Computed values

* rock-salt AgCl: AFQMC bulk elastic modulus 56 GPa; vs expt.: bulk modulus = 44.19 GPa (rock salt, single crystal, 293 K, adiabatic, ultrasonic pulse)